[r²SCAN+rVV10] Ca8As5At (space group I-4): nearest neighbours (Ca–As) = 2.89 Å, nearest neighbours (Ca–At) = 3.22 Å
[r2SCAN] In2AuSc (space group I4/mmm): nearest neighbours (Au–In) = 2.87 Å, nearest neighbours (Sc–Au) = 2.96 Å, nearest neighbours (Sc–In) = 3.13 Å
[r2SCAN] Np2CrLi3Se6 (space group C2/m): nearest neighbours (Cr–Se) = 2.62 Å, nearest neighbours (Li–Se) = 2.65 Å, nearest neighbours (Np–Se) = 2.90 Å
[r2SCAN] GaFeMoC (space group P-3m1): nearest neighbours (Fe–C) = 1.96 Å, nearest neighbours (Mo–C) = 2.11 Å, nearest neighbours (Fe–Ga) = 2.60 Å
[r2SCAN] MgB4O7 (space group Cmcm): nearest neighbours (B–O) = 1.43 Å, nearest neighbours (Mg–O) = 2.03 Å
[r²SCAN+rVV10] CeFrS2 (space group P63/mmc): nearest neighbours (Ce–S) = 2.88 Å, nearest neighbours (Fr–S) = 3.57 Å
[r2SCAN] Zn2Pt2Ca3P4 (space group P-3m1): nearest neighbours (Pt–P) = 2.33 Å, nearest neighbours (Zn–P) = 2.43 Å, nearest neighbours (Ca–P) = 2.94 Å, nearest neighbours (Ca–Pt) = 3.13 Å
[r2SCAN] MgLiGe (space group Pmmn): nearest neighbours (Li–Ge) = 2.67 Å, nearest neighbours (Mg–Ge) = 2.77 Å
[r2SCAN] Sn2Pd4Ba3 (space group C2/m): nearest neighbours (Pd–Sn) = 2.66 Å, nearest neighbours (Ba–Pd) = 3.14 Å
[r2SCAN] GdC6N9 (space group Cmcm): nearest neighbours (C–N) = 1.17 Å, nearest neighbours (Gd–N) = 2.44 Å
[r²SCAN+U] orthorhombic Ta2CuO6 (space group Pmmm): nearest neighbours (Ta–O) = 1.91 Å, nearest neighbours (Cu–O) = 1.96 Å
[r2SCAN] NiCo2MgC (space group P4/mmm): nearest neighbours (Co–C) = 1.89 Å, nearest neighbours (Ni–C) = 1.90 Å, nearest neighbours (Mg–Ni) = 2.68 Å
[r²SCAN+rVV10] In2PbBaI6 (space group R3): nearest neighbours (Pb–I) = 3.21 Å, nearest neighbours (Ba–I) = 3.39 Å, nearest neighbours (In–I) = 3.44 Å
[r2SCAN] La11Rh4In9 (space group Cmmm): nearest neighbours (La–Rh) = 2.83 Å, nearest neighbours (Rh–In) = 3.00 Å, nearest neighbours (La–In) = 3.35 Å
[r2SCAN] ordered ZnGa0.75Al0.25 (space group C2/m): nearest neighbours (Zn–Ga) = 2.55 Å, nearest neighbours (Zn–Al) = 2.58 Å, nearest neighbours (Ga–Ga) = 2.72 Å
[r²SCAN+rVV10] Au2InGeTe4 (space group I-4): nearest neighbours (Au–Te) = 2.72 Å, nearest neighbours (Ge–Te) = 2.76 Å, nearest neighbours (In–Te) = 2.82 Å
[r²SCAN+U] NiMgGe2O6 (space group C2/c): nearest neighbours (Ge–O) = 1.71 Å, nearest neighbours (Ni–O) = 2.02 Å, nearest neighbours (Mg–O) = 2.05 Å
[r2SCAN] TiIrGe (space group Pnma): nearest neighbours (Ir–Ge) = 2.43 Å, nearest neighbours (Ti–Ge) = 2.70 Å
[r2SCAN] Cu2MnS3 (space group Cmc21): nearest neighbours (Cu–S) = 2.26 Å, nearest neighbours (Mn–S) = 2.28 Å
[r2SCAN] Cu2K2RbF7 (space group I4/mmm): nearest neighbours (Cu–F) = 1.93 Å, nearest neighbours (K–F) = 2.62 Å, nearest neighbours (Rb–F) = 2.87 Å
[r2SCAN] Mn12La (space group I-4m2): nearest neighbours (Mn–Mn) = 2.53 Å, nearest neighbours (La–Mn) = 3.23 Å
[r²SCAN+rVV10] Ag2SrSeS (space group I4cm): nearest neighbours (Ag–S) = 2.60 Å, nearest neighbours (Ag–Se) = 2.61 Å, nearest neighbours (Sr–Se) = 2.98 Å
[r²SCAN+rVV10] NbCs2I2Br4 (space group I4/mmm): nearest neighbours (Nb–Br) = 2.58 Å, nearest neighbours (Nb–I) = 2.82 Å, nearest neighbours (Cs–Br) = 3.89 Å
[r2SCAN] Zn2Pd4Sr3 (space group C2/m): nearest neighbours (Pd–Zn) = 2.56 Å, nearest neighbours (Sr–Pd) = 3.07 Å
[r²SCAN+rVV10] BaLaTe4 (space group C2/m): nearest neighbours (Te–Te) = 2.77 Å, nearest neighbours (La–Te) = 3.23 Å, nearest neighbours (Ba–Te) = 3.42 Å
[r2SCAN] InCa2 (space group P63/mmc): nearest neighbours (Ca–In) = 3.20 Å, nearest neighbours (Ca–Ca) = 3.57 Å
[r2SCAN] Sn3Pu (space group Pm-3m): nearest neighbours (Pu–Sn) = 3.30 Å
[r2SCAN] Sc3Zn2Si3 (space group Cmcm): nearest neighbours (Si–Si) = 2.41 Å, nearest neighbours (Zn–Si) = 2.43 Å, nearest neighbours (Sc–Si) = 2.77 Å
[r2SCAN] FePt6Al (space group P4/mmm): nearest neighbours (Fe–Pt) = 2.75 Å, nearest neighbours (Pt–Al) = 2.75 Å, nearest neighbours (Pt–Pt) = 2.75 Å
[r2SCAN] ScCrIr4Ga2 (space group P4/mmm): nearest neighbours (Cr–Ir) = 2.60 Å, nearest neighbours (Ir–Ga) = 2.60 Å, nearest neighbours (Sc–Ir) = 2.73 Å
[r²SCAN+U] MgMn2P2O8 (space group C2): nearest neighbours (P–O) = 1.53 Å, nearest neighbours (Mn–O) = 2.02 Å, nearest neighbours (Mg–O) = 2.10 Å
[r2SCAN] Ir5Fe (space group Cm): nearest neighbours (Ir–Ir) = 2.65 Å, nearest neighbours (Fe–Ir) = 2.66 Å